{"formula": "a-InGaZnO (In:Ga:Zn = 2:3:1)", "case": "In atom (neighbours O at 2.11, 2.14, 2.31, 2.41 and 2.57 Å; nearest metal Zn at 3.01 Å; 1.86 Å from the defect) with the most spin in its sphere at an O vacancy (charge +1; the missing O was bonded to 2 In, 1 Ga and 1 Zn; nearest metals In at 1.9 Å, Zn at 2.2 Å, In at 2.4 Å, Ga at 2.6 Å and Ga at 3.7 Å)", "xc": "DFT-r2SCAN", "remark": "a learned potential made the glass; it may ionize in a larger cell; this form is never the stable one in HSE06", "s-projected atomic spin population (PAW sphere) [electrons]": 0.185, "p-orbital spin population in the atom's PAW sphere [electrons]": 0.073, "l = 2 spin population in the atom's PAW augmentation sphere [electrons]": 0.000}
{"formula": "reduced-density amorphous InGaZnO4 (ρ = 5.24 g cm⁻³)", "case": "Zn atom (neighbours O at 1.89, 1.90, 1.98 and 2.25 Å; nearest metal Ga at 2.70 Å; 4.62 Å from the defect) at an O vacancy (charge +1; the missing O was bonded to 1 In, 1 Ga and 1 Zn; nearest metals Ga at 1.5 Å, Zn at 2.0 Å, In at 2.4 Å, Zn at 3.0 Å and In at 3.6 Å)", "xc": "HSE06 on r2SCAN geometries", "remark": "a learned potential made the glass; this form is never the stable one in HSE06", "s-projected atomic spin population (PAW sphere) [electrons]": 0.005, "p-orbital spin population in the atom's PAW sphere [electrons]": 0.004, "l = 2 spin population in the atom's PAW augmentation sphere [electrons]": 0.001}
{"formula": "a-InGaZnO (In:Ga:Zn = 2:1:1)", "case": "Ga atom (neighbours O at 1.78, 1.80 and 1.85 Å; nearest metal In at 3.04 Å; 2.18 Å from the defect) at an O vacancy (charge +1; the missing O was bonded to 3 In and 1 Ga; nearest metals In at 1.9 Å, Ga at 2.2 Å, In at 2.7 Å, In at 3.4 Å and In at 3.6 Å)", "xc": "DFT-r2SCAN", "remark": "a learned potential made the glass; this form is never the stable one in HSE06", "s-projected atomic spin population (PAW sphere) [electrons]": 0.029, "p-orbital spin population in the atom's PAW sphere [electrons]": 0.054, "l = 2 spin population in the atom's PAW augmentation sphere [electrons]": 0.015}
{"formula": "amorphous In2O3 (a-In2O3)", "case": "In atom (neighbours O at 2.08, 2.08, 2.21 and 2.37 Å; nearest metal In at 3.06 Å; 2.01 Å from the defect) with the most spin in its sphere at an O vacancy (charge +1; the missing O was bonded to 4 In; nearest metals In at 2.0 Å, In at 2.3 Å, In at 2.4 Å, In at 2.8 Å and In at 4.0 Å)", "xc": "HSE06 on r2SCAN geometries", "remark": "a learned potential made the glass; it may ionize in a larger cell; this form is never the stable one in HSE06", "s-projected atomic spin population (PAW sphere) [electrons]": 0.127, "p-orbital spin population in the atom's PAW sphere [electrons]": 0.067, "l = 2 spin population in the atom's PAW augmentation sphere [electrons]": 0.004}
{"formula": "amorphous In-Ga-Zn oxide (In:Ga:Zn = 1:3:2)", "case": "O atom (neighbours Ga at 1.81 Å (which has 4 O), Ga at 1.81 Å (3 O), Zn at 1.97 Å (4 O); 3.06 Å from the defect) at an O vacancy holding one H (charge 0; as H on metal; the missing O was bonded to 2 Ga and 1 Zn; nearest metals Ga at 1.8 Å, Ga at 1.9 Å, Zn at 2.6 Å, Ga at 3.5 Å and Zn at 3.6 Å)", "xc": "LAK on r2SCAN geometries", "remark": "a learned potential made the glass; this form is never the stable one in HSE06", "s-projected atomic spin population (PAW sphere) [electrons]": 0.008, "p-orbital spin population in the atom's PAW sphere [electrons]": 0.063}
{"formula": "a-InGaZnO (In:Ga:Zn = 1:2:1)", "case": "O atom (neighbours Ga at 1.86 Å (which has 4 O), Zn at 1.95 Å (3 O), In at 2.10 Å (5 O); 2.91 Å from the defect) at an O vacancy (charge +1; the missing O was bonded to 2 Ga and 1 Zn; nearest metals Ga at 1.9 Å, Zn at 1.9 Å, Ga at 1.9 Å, Ga at 3.1 Å and Ga at 3.3 Å)", "xc": "HSE06 on r2SCAN geometries", "remark": "a learned potential made the glass; the structure isn't a minimum in HSE06; this form is never the stable one in HSE06", "s-projected atomic spin population (PAW sphere) [electrons]": 0.003, "p-orbital spin population in the atom's PAW sphere [electrons]": 0.029}
{"formula": "amorphous In-Ga-Zn oxide (In:Ga:Zn = 3:2:1)", "case": "In atom (neighbours O at 2.06, 2.10, 2.11, 2.14 and 2.24 Å; nearest metal Ga at 2.98 Å; 6.04 Å from the defect) at an O vacancy holding one H (charge 0; as H on metal; the missing O was bonded to 2 In, 1 Ga and 1 Zn; nearest metals Ga at 1.9 Å, In at 2.4 Å, Zn at 2.5 Å, In at 2.6 Å and In at 3.6 Å)", "xc": "HSE06 on r2SCAN geometries", "remark": "a learned potential made the glass; it may ionize in a larger cell; this form is never the stable one in HSE06", "s-projected atomic spin population (PAW sphere) [electrons]": 0.002, "p-orbital spin population in the atom's PAW sphere [electrons]": 0.000, "l = 2 spin population in the atom's PAW augmentation sphere [electrons]": 0.000}
{"formula": "a-InGaZnO (In:Ga:Zn = 2:1:2)", "case": "O atom (neighbours Zn at 1.93 Å (which has 3 O), In at 2.04 Å (5 O), In at 2.09 Å (5 O); 3.02 Å from the defect) at an O vacancy (charge +1; the missing O was bonded to 1 In and 3 Zn; nearest metals Zn at 1.5 Å, Zn at 2.1 Å, In at 2.5 Å, Zn at 3.5 Å and Ga at 3.6 Å)", "xc": "HSE06 on r2SCAN geometries", "remark": "a learned potential made the glass; it may ionize in a larger cell; this form is never the stable one in HSE06", "s-projected atomic spin population (PAW sphere) [electrons]": 0.004, "p-orbital spin population in the atom's PAW sphere [electrons]": 0.033}
{"formula": "amorphous Ga-Zn oxide (Ga:Zn = 5:1)", "case": "O atom (neighbours Ga at 1.85 Å (which has 4 O), Ga at 1.90 Å (4 O), Zn at 2.16 Å (4 O), Ga at 2.17 Å (4 O); 2.48 Å from the defect) at an O vacancy holding one H (charge 0; as H on metal; the missing O was bonded to 2 Ga and 1 Zn; nearest metals Ga at 1.8 Å, Zn at 2.0 Å, Ga at 2.2 Å, Ga at 2.6 Å and Ga at 2.8 Å)", "xc": "LAK on r2SCAN geometries", "remark": "a learned potential made the glass; this form is never the stable one in HSE06", "s-projected atomic spin population (PAW sphere) [electrons]": 0.006, "p-orbital spin population in the atom's PAW sphere [electrons]": 0.033}
{"formula": "a-GaZnO (Ga:Zn = 1:1)", "case": "H atom (neighbours Zn at 1.65 Å (which has 3 O), Zn at 1.73 Å (3 O); nearest O at 2.50 and 2.78 Å) at an O vacancy holding one H (charge 0; as H on metal; the missing O was bonded to 1 Ga and 3 Zn; nearest metals Zn at 1.7 Å, Zn at 2.0 Å, Ga at 2.2 Å, Zn at 2.3 Å and Ga at 3.3 Å)", "xc": "DFT-r2SCAN", "remark": "a learned potential made the glass; this form is never the stable one in HSE06", "s-projected atomic spin population (PAW sphere) [electrons]": 0.002}
{"formula": "amorphous In-Zn oxide (In:Zn = 5:1)", "case": "In atom (neighbours O at 2.08, 2.16, 2.18, 2.19 and 2.33 Å; nearest metal Zn at 3.12 Å; 2.14 Å from the defect) at an O vacancy (charge +1; the missing O was bonded to 3 In; nearest metals In at 1.9 Å, In at 2.0 Å, In at 2.1 Å, In at 3.5 Å and In at 3.8 Å)", "xc": "LAK on r2SCAN geometries", "remark": "a learned potential made the glass; it may ionize in a larger cell; this form is never the stable one in HSE06", "s-projected atomic spin population (PAW sphere) [electrons]": 0.017, "p-orbital spin population in the atom's PAW sphere [electrons]": 0.012, "l = 2 spin population in the atom's PAW augmentation sphere [electrons]": 0.006}
{"formula": "amorphous In-Ga-Zn oxide (In:Ga:Zn = 1:1:4)", "case": "O atom (neighbours Ga at 1.89 Å (which has 5 O), Zn at 2.04 Å (4 O), Ga at 2.08 Å (5 O), In at 2.25 Å (5 O); H at 2.21 Å; 2.21 Å from the defect) at interstitial H (charge 0; as H on metal; nearest metals Zn at 1.8 Å, Zn at 2.1 Å, Ga at 2.4 Å, Zn at 2.4 Å and Zn at 2.9 Å)", "xc": "DFT-r2SCAN", "remark": "a learned potential made the glass; this form is never the stable one in HSE06", "s-projected atomic spin population (PAW sphere) [electrons]": 0.004, "p-orbital spin population in the atom's PAW sphere [electrons]": 0.093}
{"formula": "a-InZnO (In:Zn = 1:2)", "case": "In atom (neighbours O at 2.10, 2.13, 2.17, 2.17, 2.48 and 2.50 Å; nearest metal Zn at 3.10 Å; 4.75 Å from the defect) at an O vacancy (charge +1; the missing O was bonded to 2 In and 1 Zn; nearest metals Zn at 1.7 Å, In at 2.1 Å, In at 2.1 Å, Zn at 2.9 Å and Zn at 3.2 Å)", "xc": "HSE06 on r2SCAN geometries", "remark": "a learned potential made the glass; this form is never the stable one in HSE06", "s-projected atomic spin population (PAW sphere) [electrons]": 0.003, "p-orbital spin population in the atom's PAW sphere [electrons]": 0.002, "l = 2 spin population in the atom's PAW augmentation sphere [electrons]": 0.000}
{"formula": "a-GaZnO (Ga:Zn = 1:2)", "case": "Zn atom (neighbours O at 1.97, 2.00, 2.01 and 2.05 Å; H at 1.78 Å; nearest metal Zn at 2.62 Å; 1.78 Å from the defect) at interstitial H (charge 0; as H on metal; nearest metals Zn at 1.8 Å, Zn at 1.8 Å, Zn at 2.0 Å, Zn at 2.6 Å and Ga at 2.8 Å)", "xc": "HSE06 on r2SCAN geometries", "remark": "a learned potential made the glass; the structure isn't a minimum in HSE06; this form is never the stable one in HSE06", "s-projected atomic spin population (PAW sphere) [electrons]": -0.013, "p-orbital spin population in the atom's PAW sphere [electrons]": 0.000, "l = 2 spin population in the atom's PAW augmentation sphere [electrons]": 0.063}
{"formula": "a-InGaZnO (In:Ga:Zn = 1:3:6)", "case": "Zn atom (neighbours O at 1.89, 2.07 and 2.10 Å; nearest metal Ga at 2.79 Å; 1.72 Å from the defect) at an O vacancy (charge +1; the missing O was bonded to 1 Ga and 2 Zn; nearest metals Zn at 1.7 Å, Ga at 1.7 Å, Zn at 2.3 Å, Zn at 2.6 Å and Ga at 3.3 Å)", "xc": "LAK on r2SCAN geometries", "remark": "a learned potential made the glass; this form is never the stable one in HSE06", "s-projected atomic spin population (PAW sphere) [electrons]": 0.045, "p-orbital spin population in the atom's PAW sphere [electrons]": 0.045, "l = 2 spin population in the atom's PAW augmentation sphere [electrons]": 0.010}
{"formula": "a-InGaZnO (In:Ga:Zn = 1:4:1)", "case": "Ga atom (neighbours O at 1.85, 1.86, 1.86 and 1.87 Å; nearest metal Ga at 3.09 Å; 2.93 Å from the defect) at interstitial H (charge 0; as H on metal; nearest metals Zn at 1.7 Å, Zn at 1.8 Å, Ga at 2.9 Å, Ga at 3.0 Å and In at 3.1 Å)", "xc": "DFT-r2SCAN", "remark": "a learned potential made the glass; the structure isn't a minimum in HSE06; this form is never the stable one in HSE06", "s-projected atomic spin population (PAW sphere) [electrons]": -0.001, "p-orbital spin population in the atom's PAW sphere [electrons]": -0.002, "l = 2 spin population in the atom's PAW augmentation sphere [electrons]": 0.000}